Calculated properties

Re4Fe2PdNi3 (P4mm)
functional: r²SCAN
density of states within about 0.2 eV of the Fermi level: 0.847 states/eV per atom
spin polarisation near the Fermi level: 17.72 %
largest spin moment on one atom: 2.680 μB

Ir3CuAl4 (I4/mmm), I4/mmm order with 50% unlike pairs
functional: r2SCAN+SOC
remark: doubtful: it includes the strain energy of another functional's geometry
energy relative to the P4/mmm order: -1.500 meV/atom

Fe2CoNi9 (P4/mmm)
functional: DFT-LDA
formation energy: -0.03 eV per atom

monoclinic Ga2 Sc1 Se6 Y3 (No. 8), -0.8% biaxial strain in the (100) plane
functional: HISS
volume: 24.1 Å³ per atom

rhombohedral B1 In2 N5 Sc2 (No. 160)
functional: r²SCAN
density: 6.173 g/cm³
mean distance to the nearest neighbour: 2.182 Å
lattice constant a: 3.137 Å
lattice constant c: 37.92 Å
mean distance from the B site to its 6 nearest neighbours: 2.042 Å

trigonal Pb1 Se1 Te2 Zn2 (No. 156)
functional: r²SCAN
hole mass (harmonic mean over directions): 0.392 m_e

rhombohedral Be1 F6 Ge1 K1 Na1 (No. 146)
functional: r²SCAN
mean electron effective mass: 1.71 electron masses

rhombohedral S2 Se1 Zn3 (No. 160)
functional: HSE12s
calculated band gap: 2.89 eV

trigonal Ac1 Li2 Na1 P2 (No. 164)
functional: GGA-PBEsol
elastic constant C13: 26.06 GPa
elastic constant C33: 95.33 GPa
elastic constant C44: 46.54 GPa
Poisson's ratio (Hill average): 0.185
longitudinal speed of sound in a polycrystal: 4.894 km/s
transverse speed of sound in a polycrystal: 3.044 km/s

tetragonal Co1 Ir1 Si2 V2 (No. 115), -2% uniaxial strain along [110]
functional: HSE
mean transverse strain: 0.636 %

CsBrI6 (C2/m)
functional: GGA-PBEsol
volume: 46.0 Å³ per atom

tetragonal As1 Pd5 Sc1 (No. 123)
functional: HSE
remark: without LO-TO splitting
highest zone-center phonon frequency: 242 cm⁻¹

monoclinic C2H3AuClN (No. 11)
functional: HSE06+D3(BJ)
calculated band gap: 4.38 eV

orthorhombic Cd4 Hg2 S1 Se1 Te4 (No. 21)
functional: HSE
longest distance from Se to its first shell of neighbours: 2.707 Å

Zr2WAl2 (P4/mbm), on the lattice of Zr2WSi2
functional: HSE12s
calculated band gap: 0.00 eV

orthorhombic germane (No. 63)
functional: RPA@r2SCAN
formation energy: 0.41 eV per atom